Computed values

1. potassium tantalum oxide (C2/m): DFT (PBEsol) computed maximum bandgap in the neighbourhood of the Fermi energy 3.596 eV, computed energy separation between the highest filled and lowest empty states 3.596 eV; vs expt.: KTaO3 (perovskite, Pm-3m): band gap 3.5 eV
2. Ni2V5Nb (P-4m2): DFT (r2SCAN) DOS within ~0.4 eV of EF 1.254 states/eV per atom, G_VRH 96.77 GPa, Hill Young's modulus EH 251.4 GPa, enthalpy of mixing ΔH_mix from the Pm-3n end members V3Ni and Nb3Ni 33.81 meV atom⁻¹, Hill-averaged Poisson ratio 0.299, aggregate compressional wave velocity VP 6.771 km s⁻¹
3. ordered Cd0.6Mg0.4S0.8Se0.2 (Imm2): DFT (r2SCAN) average volume per atom 19.9 Å³ per atom
4. In2STe2 (Cm), neutral vacancy on the In sublattice, supercell size: 35 atoms: hybrid DFT (HSE06) (remark: doubtful: the cell, or its vacuum, may be too small for this result) mean outward NN displacement Δr around the defect 1.683 Å, maximum change in position of a host atom 1.994 Å
5. AlHg3Sr2 (P-6m2): PET-MAD-S 1.6 (machine-learned potential) G_VRH 18.60 GPa, Hill Young's modulus EH 47.57 GPa, elastic constant C11 82.38 GPa, elastic constant C12 36.69 GPa, elastic constant C13 23.54 GPa, elastic constant C33 33.23 GPa
6. InAsS4 (I-4), Ge incorporated on the As sublattice, 1 out of 5: MS0 (remark: doubtful: it includes the strain energy of another functional's geometry) ΔE_sub 0.35 eV
7. ordered Si0.5Sn0.5 (Pnnm), (010) surface plane, H-passivated thin film, t = 12.7 Å: DFT (r2SCAN) E_vac − E_VBM 4.57 eV
8. Ni2Pt2CoMn (P2/m), (001) surface plane, film 12.7 angstroms in thickness: r2SCAN+rVV10 (remark: doubtful: it includes the strain energy of another functional's geometry) surface energy per unit area 1.74 J/m2
9. Al2Ru (I4/mmm), Pt incorporated on the Al sublattice, 1 out of 18: DFT (r2SCAN) (remark: doubtful) ΔE_sub 0.47 eV
10. 2H-vanadium(IV) selenide, 2D sheet, 3-layer stack: HSE06+D3(BJ) E_vac − E_VBM 5.91 eV
11. Cd2OS (Pnma), Hg substituting for Cd (4-fold site), 1 in 16: hybrid DFT (HSE06) computed maximum bandgap in the neighbourhood of the Fermi energy 1.062 eV, computed energy separation between the highest filled and lowest empty states 1.062 eV
12. Ge4C, (11-20)-oriented film, around 7 Å thick, {110} surface in the parent cubic setting: DFT (r2SCAN) DOS within ~0.2 eV of EF 0.319 states/eV per atom
13. Cu7Ag2 (P-31m): EAM (force field) lowest optical phonon frequency at Γ (imaginary shown as negative) 58.12 cm^-1
14. ErPd2In (Fm-3m): hybrid DFT (HSE06) DOS within ~0.2 eV of EF 0.400 states/eV per atom, spin polarisation near the Fermi level -0.83 %, maximum atom-resolved spin moment 3.035 Bohr magnetons
15. BiLa6SbO6 (Cm): DFT (r2SCAN) enthalpy of mixing ΔH_mix from the C2/m end members La3BiO3 and La3SbO3 0.336 meV atom⁻¹
16. YFeF6 (Fm-3m), (001) surface, 8.2 Å film: hybrid DFT (HSE06) computed Eg 4.94 eV
17. RhScLiSb (F-43m), neutral vacancy on the Sb sublattice, supercell size: 64 atoms: DFT (LDA) (remark: doubtful: the moment doesn't fit the electron count, so bands are partly filled on this k-mesh) total spin moment per cell 1.223 Bohr magnetons, maximum atom-resolved spin moment 0.039 Bohr magnetons
18. PdRh4Ti3 (P4/mmm): DFT (PBEsol) average volume per atom 14.4 Å³ per atom
19. alpha-molybdenum diboride, Nb incorporated on the Mo sublattice, doped with 25% niobium: DFT (r2SCAN) lattice parameter along the a axis 3.040 Å, lattice constant c 3.324 Å, mean distance between the dopant and its 12 nearest neighbours 2.420 Å, volumetric strain based on volume per atom 1.311 %
20. Rh2FeGe (I4/mmm), (100) surface plane, film 4.0 angstroms in thickness: PBEsol+SOC DOS within ~0.2 eV of EF 1.077 states/eV per atom, maximum atom-resolved spin moment 3.157 Bohr magnetons, maximum absolute local orbital moment 0.088 Bohr magnetons
21. Cu2YBaGe2 (P-3m1), neutral Ba-on-Y antisite, 24-atom supercell, referenced to the pure elements: hybrid DFT (HSE06) (remark: doubtful: it includes the strain energy of another functional's geometry) formation enthalpy 3.00 eV
22. Ga2MgCa5 (Fmmm): DFT (r2SCAN) lattice parameter along the a axis 11.52 Å, cell length b 11.52 Å, lattice constant c 15.29 Å
23. SnPbSSe (Cm), (010) surface plane, film 10.6 angstroms in thickness: HISS E_vac − E_VBM 5.40 eV
24. ordered Ba0.5Ca1.5CoNaN (Fmmm): hybrid DFT (HSE06) average volume per atom 20.9 Å³ per atom